Q: What does DFT-r2SCAN give for Sc3P2 (Pnma, #62)?
A: The worst-axis ρ0λ is 37.3 ×10⁻¹⁶ Ω m² and the transport spin polarization Pt is 23 %.

Q: What does DFT-r2SCAN give for Na3Np2HfS6 (C2/m)?
A: The worst-axis ρ0λ is 127 ×10⁻¹⁶ Ω m².

Task: estimate the DFT-r2SCAN result for ZrSc2N3 (P-3m1, #164).
Answer: worst-axis ρ0λ 31.0 ×10⁻¹⁶ Ω m²

Task: estimate the DFT-r2SCAN result for Ni2Sc3Ge4 (C2/m, #12).
Answer: worst-axis ρ0λ 49.5 ×10⁻¹⁶ Ω m²

Task: estimate the DFT-r2SCAN result for AlAg2 (Cm, #8).
Answer: worst-axis ρ0λ 14.5 ×10⁻¹⁶ Ω m²

Task: estimate the DFT-r2SCAN result for AuMg2BaGe (I4mm, #107).
Answer: worst-axis ρ0λ 19.9 ×10⁻¹⁶ Ω m²

Q: What does DFT-r2SCAN give for Sr2PdIn6 (P-3m1)?
A: The worst-axis ρ0λ is 17.4 ×10⁻¹⁶ Ω m².

Task: estimate the DFT-r2SCAN result for RhSr2C2 (P-3m1, #164).
Answer: worst-axis ρ0λ 40.1 ×10⁻¹⁶ Ω m² and transport spin polarization Pt 1 %

Task: estimate the DFT-r2SCAN result for IrCo5 (Pmmn, #59).
Answer: worst-axis ρ0λ 8.88 ×10⁻¹⁶ Ω m² and transport spin polarization Pt 15 %

Q: What does DFT-r2SCAN give for Hf2Au3 (P4/nmm)?
A: The worst-axis ρ0λ is 171 ×10⁻¹⁶ Ω m².

Q: What does DFT-r2SCAN give for GaY2CaN (P4/mmm, #123)?
A: The worst-axis ρ0λ is 238 ×10⁻¹⁶ Ω m².

Q: What does r2SCAN+rVV10 give for CaAu2Bi2 (P21/m)?
A: The worst-axis ρ0λ is 96.9 ×10⁻¹⁶ Ω m².

Task: estimate the DFT-r2SCAN result for Ir3VCa2 (P63/mmc, #194).
Answer: worst-axis ρ0λ 18.4 ×10⁻¹⁶ Ω m²

Q: What does DFT-r2SCAN give for ScRuZn2 (I4/mmm)?
A: The worst-axis ρ0λ is 15.6 ×10⁻¹⁶ Ω m².

Q: What does r2SCAN+rVV10 give for CuRuSb6 (C2/m, #12)?
A: The worst-axis ρ0λ is 55.4 ×10⁻¹⁶ Ω m².

Q: What does DFT-r2SCAN give for Ir2Zr3Y2 (C2/m, #12)?
A: The worst-axis ρ0λ is 27.4 ×10⁻¹⁶ Ω m².

Task: estimate the r2SCAN+rVV10 result for Sn4AuTe2Se (P2/m, #10).
Answer: worst-axis ρ0λ 20.1 ×10⁻¹⁶ Ω m²

Task: estimate the DFT-r2SCAN result for Zr3GeAs2 (Immm, #71).
Answer: worst-axis ρ0λ 14.2 ×10⁻¹⁶ Ω m²

Q: What does DFT-r2SCAN give for RhNi3Ge2 (Pmc21, #26)?
A: The worst-axis ρ0λ is 39.6 ×10⁻¹⁶ Ω m².

Q: What does DFT-r2SCAN give for Pt2MgSc2 (Immm, #71)?
A: The worst-axis ρ0λ is 20.8 ×10⁻¹⁶ Ω m².

Task: estimate the DFT-r2SCAN result for Ga2PtCa5 (I4/mcm, #140).
Answer: worst-axis ρ0λ 36.1 ×10⁻¹⁶ Ω m²

Task: estimate the DFT-r2SCAN result for MgGa4Al (P6/mmm).
Answer: worst-axis ρ0λ 8.39 ×10⁻¹⁶ Ω m²

Task: estimate the r2SCAN+rVV10 result for VPdSe4 (C2/m, #12).
Answer: worst-axis ρ0λ 78.6 ×10⁻¹⁶ Ω m²

Task: estimate the DFT-r2SCAN result for Pt6Fe5Ge (Immm, #71).
Answer: worst-axis ρ0λ 15.8 ×10⁻¹⁶ Ω m² and transport spin polarization Pt 57 %